At the r2SCAN meta-GGA level, a F–Si defect pair (F_O–Si_La) in hexagonal La₂O₃ (charge state 0, at the O site coordinated by 4 La at 2.37–2.45 Å) (remark: such values missed their lab check) shows an initial-state O 1s BE shift vs. the perfect crystal (avg. of 2 atoms, 2.3 Å from defect center) of 0.45 eV, an initial-state O 1s BE shift vs. the perfect crystal (avg. of 2 atoms, 3.0 Å from defect center) of -0.30 eV, an initial-state O 1s core-level binding energy shift relative to the pristine crystal for an atom 3.3 Å from the defect center of -0.27 eV, an initial-state O 1s core-level binding energy shift relative to the pristine crystal for an atom 3.5 Å from the defect center of 0.69 eV, an initial-state O 1s BE shift vs. the perfect crystal (avg. of 2 atoms, 4.0 Å from defect center) of 0.01 eV and an initial-state O 1s core-level binding energy shift relative to the pristine crystal for an atom 4.1 Å from the defect center of 0.08 eV.
According to r2SCAN meta-GGA, Al on Ti's site next to interstitial H in rutile TiO2 (P42/mnm) (charge 0) (remark: such values missed their lab check) has an initial-state O 1s core-level binding energy shift relative to the pristine crystal for an atom 2.8 Å from the defect center of -0.06 eV, an initial-state O 1s core-level binding energy shift relative to the pristine crystal for an atom 2.9 Å from the defect center of -0.22 eV, an initial-state O 1s core-level binding energy shift relative to the pristine crystal for an atom 3.0 Å from the defect center of 0.01 eV, an initial-state O 1s core-level binding energy shift relative to the pristine crystal for an atom 3.5 Å from the defect center of -0.04 eV and an initial-state O 1s core-level binding energy shift relative to the pristine crystal for an atom 4.3 Å from the defect center of 0.17 eV.
According to r2SCAN meta-GGA, a Sc–vacancy defect pair (Sc_Zr–Vac_O) in monoclinic ZrO₂ (P2₁/c, #14) (charge state +1, at the O site coordinated by 3 Zr at 2.05–2.16 Å) (remark: such values missed their lab check) has an initial-state O 1s core-level binding energy shift relative to the pristine crystal for an atom 4.6 Å from the defect center of 0.39 eV and an initial-state O 1s core-level binding energy shift relative to the pristine crystal for an atom 5.2 Å from the defect center of 0.57 eV.
According to r2SCAN meta-GGA, a Si–Ti defect pair (Si_In–Ti_In) in cubic In₂O₃ (charge state +2, at the In site coordinated by 6 O at 2.13–2.23 Å) (remark: such values missed their lab check) has an initial-state O 1s core-level binding energy shift relative to the pristine crystal for an atom 2.9 Å from the defect center of 0.58 eV, an initial-state O 1s core-level binding energy shift relative to the pristine crystal for an atom 3.2 Å from the defect center of 0.92 eV, an initial-state O 1s core-level binding energy shift relative to the pristine crystal for an atom 3.5 Å from the defect center of 0.85 eV and an initial-state O 1s core-level binding energy shift relative to the pristine crystal for an atom 4.2 Å from the defect center of -0.08 eV.
According to r2SCAN meta-GGA, a W–vacancy defect pair (W_Hf–Vac_O) in ordered Hf₀.₅Zr₀.₅O₂ (Pc, #7) (polar orthorhombic, layer-by-layer Hf/Zr ordering on (001), defect charge +2, O site (nearest neighbors: 2 Hf at 2.13–2.25 Å, 2 Zr at 2.13–2.26 Å)) (remark: such values missed their lab check; the ground state's spin is unsure) has an O 1s binding energy shift from the defect-free crystal in the initial-state approximation, for one atom 2.0 Å from the defect centre (lower value of 2 site types at this distance) of 0.59 eV, an O 1s BE shift vs. defect-free bulk in the initial-state approximation (single atom 2.0 Å from the defect centre, higher-valued of 2 environments at this distance) of 0.90 eV, an initial-state O 1s core-level binding energy shift relative to the pristine crystal for an atom 2.1 Å from the defect center of 0.83 eV, an O 1s binding energy shift from the defect-free crystal in the initial-state approximation, for one atom 2.6 Å from the defect centre (lower value of 2 site types at this distance) of 0.81 eV, an O 1s BE shift vs. defect-free bulk in the initial-state approximation (single atom 2.6 Å from the defect centre, higher-valued of 2 environments at this distance) of 1.42 eV and an initial-state O 1s core-level binding energy shift relative to the pristine crystal for an atom 2.9 Å from the defect center of 0.59 eV.
At the r2SCAN meta-GGA level, a F–vacancy defect pair (F_O–Vac_Hf) in hafnon (HfSiO₄) (defect charge of -3) (remark: such values missed their lab check) shows an initial-state O 1s core-level binding energy shift relative to the pristine crystal for an atom 2.4 Å from the defect center of -1.69 eV, an O 1s BE(defective) − BE(pristine), initial state only, 2-atom mean for the lower-valued of 2 kinds of site at 2.5 Å from the defect centre of -2.19 eV, an initial-state ΔE_B(O 1s) w.r.t. perfect crystal (avg. of 2 atoms at r = 2.5 Å from defect center, higher-valued of 2 site types at this r) of -1.95 eV, an initial-state Si 2p core-level binding energy shift relative to the pristine crystal for an atom 2.6 Å from the defect center of -0.10 eV, an initial-state Si 2p core-level binding energy shift relative to the pristine crystal for an atom 2.9 Å from the defect center of -1.45 eV and an initial-state O 1s core-level binding energy shift relative to the pristine crystal for an atom 3.2 Å from the defect center of -2.22 eV.
At the r2SCAN meta-GGA level, a La–vacancy defect pair (La_Al–Vac_O) in α-Al₂O₃ (R3̄c, #167) (defect charge of +2) (remark: such values missed their lab check) shows an O 1s BE shift vs. defect-free bulk in the initial-state approximation (single atom 3.7 Å from the defect centre, higher-valued of 2 environments at this distance) of 1.13 eV, an initial-state O 1s core-level binding energy shift relative to the pristine crystal for an atom 3.8 Å from the defect center of 1.39 eV, an initial-state O 1s core-level binding energy shift relative to the pristine crystal for an atom 3.9 Å from the defect center of 1.20 eV and an initial-state O 1s core-level binding energy shift relative to the pristine crystal for an atom 5.1 Å from the defect center of 1.05 eV.
At the r2SCAN meta-GGA level, an Al–Ge defect pair (Al_Ga–Ge_Ga) in monoclinic Ga₂O₃ (q = +1, 6-fold and 4-fold coordinated Ga sites, host Ga–O bond lengths 1.94–2.07 Å and 1.84–1.87 Å, respectively) (remark: such values missed their lab check) shows an initial-state O 1s core-level binding energy shift relative to the pristine crystal for an atom 0.8 Å from the defect center of 0.95 eV, an O 1s BE(defective) − BE(pristine), initial state only, 2-atom mean for the lower-valued of 2 kinds of site at 2.2 Å from the defect centre of 0.18 eV, an O 1s BE shift vs. defect-free bulk in the initial-state approximation (single atom 2.2 Å from the defect centre, higher-valued of 2 environments at this distance) of 1.02 eV, an O 1s binding energy shift from the defect-free crystal in the initial-state approximation, for one atom 2.9 Å from the defect centre (lower value of 2 site types at this distance) of 0.16 eV, an O 1s BE shift vs. defect-free bulk in the initial-state approximation (single atom 2.9 Å from the defect centre, higher-valued of 2 environments at this distance) of 0.31 eV and an initial-state O 1s core-level binding energy shift relative to the pristine crystal for an atom 3.0 Å from the defect center of 1.06 eV.
At the r2SCAN meta-GGA level, a Hf–P defect pair (Hf_Ge–P_Ge) in hexagonal GeO₂ (defect charge of +1) (remark: such values missed their lab check) shows an initial-state O 1s core-level binding energy shift relative to the pristine crystal for an atom 0.7 Å from the defect center of 1.03 eV, an initial-state O 1s core-level binding energy shift relative to the pristine crystal for an atom 2.1 Å from the defect center of 1.51 eV, an initial-state O 1s core-level binding energy shift relative to the pristine crystal for an atom 2.6 Å from the defect center of 0.10 eV, an initial-state O 1s core-level binding energy shift relative to the pristine crystal for an atom 2.7 Å from the defect center of 1.58 eV, an initial-state O 1s core-level binding energy shift relative to the pristine crystal for an atom 2.8 Å from the defect center of 0.92 eV and an O 1s binding energy shift from the defect-free crystal in the initial-state approximation, for one atom 2.9 Å from the defect centre (lower value of 2 site types at this distance) of 0.09 eV.
According to r2SCAN meta-GGA, Al on Hf's site next to In on Hf's site in monoclinic HfO2 (P21/c) (charge -2) (remark: such values missed their lab check) has an initial-state O 1s core-level binding energy shift relative to the pristine crystal for an atom 0.8 Å from the defect center of -0.94 eV, an initial-state O 1s core-level binding energy shift relative to the pristine crystal for an atom 2.2 Å from the defect center of -0.57 eV, an initial-state O 1s core-level binding energy shift relative to the pristine crystal for an atom 2.3 Å from the defect center of -0.62 eV, an initial-state O 1s core-level binding energy shift relative to the pristine crystal for an atom 2.4 Å from the defect center of -0.35 eV, an O 1s binding energy shift from the defect-free crystal in the initial-state approximation, for one atom 3.0 Å from the defect centre (lower value of 2 site types at this distance) of -0.54 eV and an O 1s BE shift vs. defect-free bulk in the initial-state approximation (single atom 3.0 Å from the defect centre, higher-valued of 2 environments at this distance) of -0.40 eV.
At the r2SCAN meta-GGA level, a Mg–vacancy defect pair (Mg_Sc–Vac_O) in cubic Sc₂O₃ (Ia3̄, #206) (defect charge -1, at the Sc position coordinated by 6 oxygen atoms at 2.12 Å) (remark: such values missed their lab check) shows an initial-state O 1s core-level binding energy shift relative to the pristine crystal for an atom 3.5 Å from the defect center of -0.15 eV.
At the r2SCAN meta-GGA level, an Al–O defect pair (Al_Y–Oᵢ) in cubic Y₂O₃ (charge state +2, at the Y site coordinated by 6 O at 2.25–2.33 Å) (remark: such values missed their lab check) shows an initial-state O 1s core-level binding energy shift relative to the pristine crystal for an atom 4.3 Å from the defect center of 0.44 eV.
According to r2SCAN meta-GGA, Os replacing Ti (Os_Ti) in antiferrodistortive SrTiO₃ (defect charge of +4) (remark: such values missed their lab check) has an initial-state O 1s BE shift vs. the perfect crystal (avg. of 6 atoms, 1.9 Å from defect center) of 1.84 eV, an initial-state O 1s core-level binding energy shift relative to the pristine crystal for an atom 4.2 Å from the defect center of 0.18 eV and an initial-state O 1s core-level binding energy shift relative to the pristine crystal for an atom 4.3 Å from the defect center of 0.18 eV.